{"compound": "monoclinic Bi2AgSe3Cl", "space_group": "P2_1/m, No. 11", "system": "(010) facet, 10.2 Å film", "method": "r²SCAN", "EA [eV]": 4.0}